When CrB-type HfAl [Cmcm] is calculated with PBEsol + SOC, the phonon energy at 50% accumulation of the 77 K electrical resistivity is 11 meV.

We ran DFT-r2SCAN on full-Heusler Ru2VGa and found that its phonon energy at 50% accumulation of the 77 K electrical resistivity is 20 meV.